DFT results

MoH/Mo(110) adsorption system by optB88-vdW//rev-vdW-DF2 (remark: the same calculation in rev-vdW-DF2 missed its lab check) => energy of formation from Mo(s) and H2(g) 0.53 eV
rutile SnO2 in P42/mnm, N on O's site, charge +1, spin 1, about Cs symmetry, nucleus: Sn with 6 O at 2.05 to 2.10 Å, 4.83 Å from the atom with the most spin by HSE06 (remark: this charge is never the stable one) => spin-up minus spin-down electron count in the atom's Voronoi cell 0.000 electrons, s-projected spin magnetization within the atom's PAW sphere -0.001 electrons, atomic d spin population ρ_d (PAW sphere) 0.001 electrons
amorphous Ta2O5 with 4.7 OH per nm², reaction O-[C4H12NSi]* + MoCl5 → O-MoCl4* + [C4H12NSi]Cl at a full inhibitor layer of bis(dimethylamino)dimethylsilane (bound by SiMe2(NMe2)2 + H* → SiC4H12N* + C2H7N; 3.1 per nm²), less one molecule per cell,, 1.27 nm² cell, gas at 10 Pa by transition-state theory on r2SCAN+rVV10 (remark: not checked against measurements; an unconfirmed saddle; one patch of a glass that a learned potential made; other bonds change too; the adsorbed precursor is ionized, so this holds only at about one per cell; the slab has a lower form; with estimated vibrations) => base-10 logarithm of the per-site net rate in s⁻¹ at 250 °C, assuming no competing reactions -8.6, base-10 logarithm of the per-site net rate in s⁻¹ at 400 °C, assuming no competing reactions -7.0, base-10 logarithm of the per-site net rate in s⁻¹ at 550 °C, assuming no competing reactions -5.9
reaction TiCpCl3* → TiCpCl2* + Cl* on Si-terminated C54-TiSi2(111) by harmonic transition-state theory on RPBE//rev-vdW-DF2 => lg(k_rev/s⁻¹) at 300 °C, site-normalised, unit coverages 4.6, log10 of the reactive sticking probability at 300 °C -18.2
w-AlN:B with B at 4.17% of cation sites, (0001) film, in-plane biaxial strain +3%, a single quasi-random Al46B2N48 configuration, best (lowest) unconstrained path found for reversing P in 48 f.u. by HSE06 on r2SCAN+rVV10 geometries => calculated band gap E_g (at the transition state) 4.8 eV
hydrogen outdiffusion at the tungsten (110) surface, H areal density 1.8 × 10¹⁴ cm⁻², depth 2.15–4.3 Å → 0–2.15 Å, lowest-energy subsurface site in each range, w/o tunneling by RPBE + harmonic transition-state theory on rescaled rev-vdW-DF2 geometries and vibrations => log₁₀(k/s⁻¹) at 200 °C 8.9, log₁₀(k/s⁻¹) at 300 °C 9.7, log₁₀(k/s⁻¹) at 400 °C 10.2
gas-phase reaction AsCl2(NHMe) → AsCl2 + NHMe by a collision-limit estimate on CCSD(T)//PBE0-D3(BJ) (remark: not checked against measurements) => log₁₀ of the upper-bound high-pressure-limit rate coefficient in s⁻¹ at 200 °C -11.1, log₁₀ of the upper-bound high-pressure-limit rate coefficient in s⁻¹ at 300 °C -5.9, log₁₀ of the upper-bound high-pressure-limit rate coefficient in s⁻¹ at 400 °C -2.2
a-SiO2 (4.1 OH/nm²), band of the Si-H stretch of SiH2 bonded to I and O (2 modes per cell) at the reacting site after the step O-H* + SiH2I2 → O-SiH2I* + HI, cell area 1.5 nm² by r2SCAN+rVV10 (remark: such values missed their lab check in r2SCAN+rVV10; one small patch, and a learned potential made the glass; the product may have lower forms) => intensity-weighted mean harmonic frequency 2265 cm^-1, 0→1 transition wavenumber (Morse oscillator estimate) 2189 cm^-1, ν̃_harm with H replaced by ²H 1629 cm^-1